Simulation summary

At the time-dependent r2SCAN level, SrIr3B2 (space group P6/mmm) shows a main EELS peak energy (TDDFT) of 30.9 eV.
At the time-dependent r2SCAN level, CaNiSi2 (space group Cmcm) shows a main EELS peak energy (TDDFT) of 16.6 eV.
At the time-dependent LDA level, perovskite calcium ruthenium trioxide shows a main EELS peak energy (TDDFT) of 35.9 eV.
At the time-dependent r2SCAN level, BeVS3 (space group Cmc2_1, No. 36) shows a main EELS peak energy (TDDFT) of 19.6 eV.
According to time-dependent r2SCAN, Ca3Ag2Sn3 (space group Cmcm) has a main EELS peak energy (TDDFT) of 12.6 eV.
At the time-dependent r2SCAN level, CsCl-type IrGa (space group Pm-3m) shows a main EELS peak energy (TDDFT) of 24.5 eV.
At the time-dependent r2SCAN level, Mn3Al2Ge (space group C2/m, No. 12) shows a main EELS peak energy (TDDFT) of 18.3 eV.
According to time-dependent r2SCAN, CuSn4S8 (space group F-43m, No. 216) has a main EELS peak energy (TDDFT) of 18.2 eV.